Computed values

| formula | symmetry | case | functional | remark | result |
|---|---|---|---|---|---|
| Ba5Bi3F | I4/mcm | - | r²SCAN and r²SCAN+rVV10 | - | wavenumber of the highest-lying longitudinal polar phonon 249 cm^-1 |
| tetradymite (Bi2Te2S) | R-3m | S 2p3/2 core level | HSE06 | - | electron binding energy with the valence band edge Ev taken as zero 160.15 eV |
| Ca5Sb3F | I4/mcm, tetragonal | - | r²SCAN+rVV10 | - | percentage lattice strain Δa/a at 1% volume dilatation 0.34; axial strain εc (%) at a volume strain of 1% 0.32 |
| SrFeTi(PO4)3 | R3c, rhombohedral | - | r²SCAN+U | has imaginary modes; without LO-TO splitting | maximum zone-center phonon frequency (no LO-TO splitting) 1221 cm^-1 |